hexagonal strontia (SrO) (P6_3/mmc) / PET-OMat-S (machine-learned potential) / energy relative to the rocksalt structure 51.95 meV/atom
rhombohedral titanium mononitride (TiN) (R3m) / HSEsol (remark: doubtful: it includes the strain energy of another functional's geometry) / energy relative to the rocksalt structure 84.09 meV/atom
hexagonal strontium telluride (SrTe) (P6_3/mmc) / RPA@r2SCAN / energy relative to the rocksalt structure 60.61 meV/atom
CaO (Pm-3m) / SCAN / energy relative to the rocksalt structure 477.0 meV/atom